First-principles data

Task: estimate the HISS result for tetragonal RuRh3Al4 (#123).
Answer: theoretical energy gap 0.0 eV

Task: estimate the DFT (PBEsol) result for Mg2SnSiN4 (I-42m) (at 4 GPa) (remark: without LO-TO splitting).
Answer: highest-frequency Γ mode without LO–TO splitting 797 cm⁻¹

Q: What does DFT-LDA give for tetragonal BeS (#136)?
A: The theoretical lowest direct bandgap is 3.621 eV.

Q: What does PET-OMat-S+D3(BJ) (machine-learned potential) give for tetragonal MnZn3Te4 (#111) ((110) biaxial strain, ε∥ = +1.6%, ε⊥ = 0)?
A: The highest Γ-point phonon frequency of the simulation cell is 206.9 cm⁻¹, the strain energy is 5.187 meV atom⁻¹ and the mean in-plane stress (negative in compression) is 1.707 GPa.

Q: What does r2SCAN meta-GGA give for CdZn2Se2Te (Cmc21)?
A: The volume is 26 Å³ per atom.

Task: estimate the HSE06 hybrid DFT result for orthorhombic WMo2CoRu (#42).
Answer: near-Fermi-level density of states (DOS, window half-width ≈ 0.4 eV) 0.617 states/eV per atom

Task: estimate the HSE06 hybrid DFT result for Zr2N2O (I4/mmm).
Answer: ΔEf -2.3 eV/atom

Task: estimate the DFT (PBEsol) result for InGaPAs (P2221).
Answer: modulus of rigidity (Hill average) 36.45 GPa, VRH-averaged elastic modulus E 92.71 GPa, ν_VRH 0.272, empirical Vickers hardness estimate 5.505 GPa and speed of sound (longitudinal, polycrystalline) 4.806 km/s

Q: What does HSE06 hybrid DFT give for trigonal Y2O2Se (#164)?
A: The theoretical energy gap is 3.2 eV.

Q: What does MACE-MPA-0 (machine-learned potential) give for trigonal CsPtO6I (#149)?
A: The modulus of rigidity (Hill average) is 12.93 GPa, the VRH-averaged elastic modulus E is 33.83 GPa, the C11 is 96.63 GPa, the C12 is 37.15 GPa, the C13 is 7.92 GPa and the C33 is 27.37 GPa.

Q: What does PBE0 give for orthorhombic PbHg2ZnTeS3 (#25)?
A: The volume is 29 Å³ per atom.

Task: estimate the HSE06 hybrid DFT result for ilmenite-type LiNbO3 (R-3) (+2% biaxial strain in the (11-20) plane, other dimensions held).
Answer: lowest ω_opt(Γ) (< 0 if imaginary) 85.96 cm⁻¹

Task: estimate the r2SCAN meta-GGA result for Na2KAt3 (P-3m1) (remark: without LO-TO splitting).
Answer: highest-frequency Γ mode without LO–TO splitting 152 cm⁻¹

Task: estimate the HLE16 result for pyrochlore In2Si2O7.
Answer: direction-averaged optical dielectric constant 3.623, n_avg (long-wavelength limit, mean over directions) 1.903 and Δn (ne − no) 0.000

Task: estimate the r2SCAN meta-GGA result for cubic Li3AsSe4 (#215).
Answer: ΔEf -0.8 eV/atom

Q: What does r2SCAN+D3(BJ) give for hexagonal ZnTe (#186) ((10-10)-plane biaxial strain: -0.75%)?
A: The strain energy is 0.989 meV atom⁻¹ and the mean in-plane stress (negative in compression) is -0.757 GPa.